At the r2SCAN+U+rVV10 level, the (011) surface of Ni(BF4)F in Pnma shows a surface energy of 0.39 J m-2.
At the HSE06 level, NbVO2F6 in Amm2 shows a calculated E_g (direct) of 3.88 eV and a calculated band gap in the presence of spin-orbit coupling of 3.88 eV.
According to r2SCAN+rVV10, LiPt₂Al in I4/mmm has a mass density of 13.33 g/cm³, an E_compound − E_competing phases of -59 meV/atom, an E_coh per atom of 5.39 eV atom⁻¹ and a Fermi-level density of states of 0.17 per eV per atom.
At the r2SCAN+rVV10 level, Na₄Hf₃Be₈ in R3̄m shows a cell volume per atom of 19.1 Å^3/atom.
According to r2SCAN, Ta5C3N3 in C2/m has a cell volume per atom of 11.5 Å^3/atom.
At the r2SCAN+U level, Mn₄Sb₂O₉ in P3c1 shows a shear modulus μ of 64 GPa and an E of 168 GPa.
At the an optimally tuned hybrid (PBE-based, with a spin-orbit correction) level, AcInO3 in Pnma shows a calculated difference between the minimum direct gap and the fundamental gap with the optimally tuned hybrid functional of 0.00 eV.
At the r2SCAN, against HSE06's band edges level, an O vacancy defect (VO) in La₅Nd₃O₁₂ in I2₁2₁2₁ (remark: 4f levels left out) shows an oxygen-vacancy donor ionization energy (E_C − E_D) of 0.78 eV and an ionisation energy of the defect's deepest level with respect to the closer band edge of 1.90 eV.
At the r2SCAN+rVV10 level, BaCaSi in P63mc shows an E_f of -0.44 eV atom⁻¹.
At the r2SCAN level, a SrAgAsO₄(112) slab in Cmcm shows a surface energy of 0.59 J m-2.
At the r2SCAN+rVV10 level, SiOS in C2 shows a mass density of 2.09 g/cm³, an E_compound − E_competing phases of 78 meV/atom and an E_coh per atom of 5.41 eV atom⁻¹.
According to r2SCAN, LaInTi₂Sb₂O₁₂ in P312 has a mass density of 5.73 g/cm³, an E_compound − E_competing phases of 25 meV/atom and an E_coh per atom of 5.58 eV atom⁻¹.